Compound & Symmetry & System & expt. & Theory & Result \\
\hline
CuGaSe₂ & P3m1, trigonal & - & - & PBEsol & frequency of the lowest Γ-point optical mode (negative values denote imaginary frequencies) 44.57 cm^-1 \\
LiLaTe2 & P-3m1 & - & - & PBEsol & frequency of the lowest Γ-point optical mode (negative values denote imaginary frequencies) 83.46 cm^-1; average κL at room temperature 1.792 W/mK; lattice thermal conductivity perpendicular to the c axis at room temperature 2.052 W/mK; c-axis κ_lat at room temperature 1.271 W/mK; Tr(κL)/3 at room temperature with zero isotopic mass variance 1.802 W/mK \\
Au₂ZnGa₂ & P3̄m1, trigonal & fixed Pt₂ZnGa₂ cell & - & HSE06 & frequency of the lowest Γ-point optical mode (negative values denote imaginary frequencies) 57.20 cm^-1 \\
MgSiF₆ & Fm3̄m, cubic & - & - & r2SCAN & frequency of the lowest Γ-point optical mode (negative values denote imaginary frequencies) -56.54 cm^-1; one-third of the trace of the high-frequency dielectric tensor 1.810; long-wavelength index of refraction (isotropic average) 1.345; refractive index difference ne − no 0.000 \\
MoRu2Al & P4/mmm & - & - & PET-OMAD-S (machine-learned potential) & frequency of the lowest Γ-point optical mode (negative values denote imaginary frequencies) 180.4 cm^-1 \\
Sr₂CN₂F₂ & P3̄m1, trigonal & - & - & optPBE-vdW & frequency of the lowest Γ-point optical mode (negative values denote imaginary frequencies) 67.26 cm^-1 \\
YInSe₃ & P2₁/m, monoclinic & - & - & PBEsol & frequency of the lowest Γ-point optical mode (negative values denote imaginary frequencies) 20.65 cm^-1 \\
SrCu₂Ga & C2/m, monoclinic & - & - & vdW-DF2 & frequency of the lowest Γ-point optical mode (negative values denote imaginary frequencies) 39.84 cm^-1 \\
GaAl₂N₃ & I4/mmm, tetragonal & - & - & r2SCAN & frequency of the lowest Γ-point optical mode (negative values denote imaginary frequencies) 199.8 cm^-1; average κL at room temperature 28.77 W/mK; lattice thermal conductivity perpendicular to the c axis at room temperature 32.42 W/mK; Tr(κL)/3 at room temperature with zero isotopic mass variance 28.98 W/mK \\
Rb4SeTe & R-3m & -3.6% biaxial strain in the (11-20) plane & - & r2SCAN+D4 & frequency of the lowest Γ-point optical mode (negative values denote imaginary frequencies) 31.51 cm^-1; one-third of the trace of the high-frequency dielectric tensor 3.202; long-wavelength index of refraction (isotropic average) 1.789 \\
rhombohedral BiFeO3 & R3c & -0.5% uniaxial strain along [0001] & - & HSE06 & frequency of the lowest Γ-point optical mode (negative values denote imaginary frequencies) 77.11 cm^-1 \\
Co₂SiGe₂ & P3̄m1, trigonal & fixed Co₂GaGe₂ cell & - & PBEsol & frequency of the lowest Γ-point optical mode (negative values denote imaginary frequencies) 107.3 cm^-1 \\
θ-Al2O3 & C2/m & -1% uniaxial strain along [010] & unstrained Al2O3 (corundum, R-3c): refractive index = 1.77 (298 K); unstrained Al2O3 (phase not stated): electronic permittivity = 3.13 & r2SCAN & frequency of the lowest Γ-point optical mode (negative values denote imaginary frequencies) 194.7 cm^-1; one-third of the trace of the high-frequency dielectric tensor 2.969; long-wavelength index of refraction (isotropic average) 1.723 \\
2H-VTe2 & P63/mmc & - & - & r2SCAN+rVV10 & frequency of the lowest Γ-point optical mode (negative values denote imaginary frequencies) 21.44 cm^-1 \\
HgZnSe2 & Cm & at 1 GPa & - & Stillinger-Weber (force field) & frequency of the lowest Γ-point optical mode (negative values denote imaginary frequencies) 50.59 cm^-1 \\
NiSi₂P₃ & Imm2, orthorhombic & uniaxial strain ε = +1% along [100] & - & r2SCAN & frequency of the lowest Γ-point optical mode (negative values denote imaginary frequencies) 142.0 cm^-1 \\